Simulation summary

- AgAsO3 (R-3, rhombohedral): HSE06 with spin-orbit coupling where it matters, at 300 K valence-band DOS effective mass m_d* from HSE06 7.61 m_0
- Ge2Ni6Tb3 (Im-3m, cubic): DFT (r2SCAN) (remark: 4f moments left out) net magnetization 0.0 μB per atom
- Sc3In (Pm-3m): DFT (r2SCAN) crystal density 4.48 g/cm^3, ΔE vs. competing phases 17 meV per atom, cohesive energy (E_coh) 3.98 eV/atom, density of states at the Fermi level 0.60 per eV per atom; vs experimental value: Sc3In (hexagonal, P63/mmc): density 4.38 g/cm³
- C3Hf2Ta2 (R-3m, rhombohedral): DFT (r2SCAN) crystal density 13.73 g/cm^3, ΔE vs. competing phases 3 meV per atom, cohesive energy (E_coh) 8.28 eV/atom, density of states at the Fermi level 0.22 per eV per atom
- Hf4N2Zn (Cmcm, orthorhombic): r2SCAN+rVV10 incompressibility 197 GPa
- Sc5Te6 (C2/m, monoclinic): DFT (r2SCAN) crystal density 5.48 g/cm^3, ΔE vs. competing phases 32 meV per atom, cohesive energy (E_coh) 4.47 eV/atom, density of states at the Fermi level 0.60 per eV per atom
- Co2NiV (1 1 1) surface (P4/mmm, tetragonal): RPBE adsorption energy of atomic hydrogen at the GGA-RPBE level -0.58 eV
- CaIrSn (Pnma, orthorhombic): DFT (r2SCAN) net magnetization 0.0 μB per atom
- hexagonal dysprosium manganite (P63cm, hexagonal): DFT (r2SCAN) (remark: 4f moments left out) net magnetic moment per magnetic atom with unconstrained spin directions 0.00 Bohr magnetons, net magnetization after relaxing the spin orientations 0.00 T
- AlB6BiO18Sr6 (R-3, rhombohedral): DD-r2SCANH with spin-orbit coupling offset of the lowest direct gap above the band gap computed with DD-r²SCANH 0.07 eV
- S4SeZn5 (1 2 0) surface (I-4, tetragonal): r2SCAN+rVV10 valence band maximum below the vacuum level 6.2 eV
- CoScSn (Pnma, orthorhombic): DFT (r2SCAN) formation energy E_f of the most favorable swap defect between two different elements 2.25 eV
- silicon tetrafluoride (SiF4) (I-43m, cubic), neutral vacancy on the silicon sublattice (VSi), Si-rich: r2SCAN+rVV10 E_f 17.1 eV
- Bi3Te2Se2 (C2/m): r2SCAN+rVV10 ΔH_f -0.3 eV/atom
- HfMn7Na32O32 (P1, triclinic): r2SCAN+U G 28 GPa, E 72 GPa
- AsMg2P3Si2 (1 1 -1) surface (C2, monoclinic): band alignment (HSE06, as a correction to r2SCAN+rVV10) HER driving force of conduction-band electrons at pH 7 from HSE06 0.13 eV, band-edge overpotential for oxygen evolution χ(O₂) at pH 7 (HSE06) 0.54 eV, lower of the HER and OER driving forces at pH 7 for the most stable facet (HSE06) 0.13 eV
- C27N27PdTi53 (P1, triclinic): DFT (r2SCAN) V/N 10 Å³ per atom
- Ca6CdMg2 (P-62m, hexagonal): r2SCAN+rVV10 largest local moment 0.08 Bohr magnetons, μ_0M_s 0.01 T, modulus of the electron spin polarization P(E_F) 19 %
- Fe3Si2 (R-3m), (02-21) surface: DFT (r2SCAN) γ_surf 1.9 J/m²
- AuNiZr (I4mm, tetragonal): DFT (r2SCAN) G 56 GPa, E 152 GPa
- BeIn2Se4 (I-4): G0W0 from r2SCAN (with r2SCAN's spin-orbit coupling added) calculated spin-orbit-corrected G0W0 minimum direct gap 2.46 eV, calculated energy difference between the lowest direct and fundamental quasiparticle gaps (G₀W₀ including spin–orbit coupling) 0.00 eV
- AlCHfTa (20-21) surface (P63mc, hexagonal): DFT (r2SCAN) γ_surf 2.2 J/m²
- IrSb32Sm16Zn7 (I-42m, tetragonal): r2SCAN+rVV10 crystal density 7.77 g/cm^3, ΔE vs. competing phases 28 meV per atom, density of states at the Fermi level 0.32 per eV per atom
- cubic perovskite SrTaO3 (Pm-3m): r2SCAN+rVV10 calculated bandgap energy 0.0 eV